With r²SCAN ΔSCF on r²SCAN+rVV10 geometries, we obtain for a surface Ta atom (bonded to H and 10 Ta; level with the adsorbate-free surface's top heavy atom; one of 3 alike) beside reacted SiH3(NiPr2) (split into C6H14NSi (on Ta) and 3 × H (on Ta)) on clean (110) surface of tantalum (coverage = 0.81/nm2) (remark: its lab check passed, but had no case like this; other products may be lower) a core-level Ta 4f7/2 binding energy (from the Fermi level, calibrated to one measured line) of 21.87 eV, a core-level Ta 4f7/2 binding-energy shift (relative to the substrate's own line) of 0.30 eV, an initial-state part of the Ta 4f7/2 shift (relative to the substrate's own line) of 0.40 eV and a final-state (screening) part of the Ta 4f7/2 shift (relative to the substrate's own line) of -0.10 eV.